Computed values

Si(100)-(2×1), with one H on each dimer atom, then modified (added HF: 0.8 per nm²), recoil ejection of SiHF from the surface, kick along the outward normal to the group SiHF as a whole, which has 2 Si-Si bonds to the surface and whose Si lies 1.34 Å below the highest atom, 1.18 nm² cell at 0 K / RPBE on r²SCAN geometries (remark: the same calculation in r2SCAN missed its lab check on differences between elements' cohesive energies) / frozen-atom removal energy (to take neutral SiHF far away with every atom frozen): 3.70 eV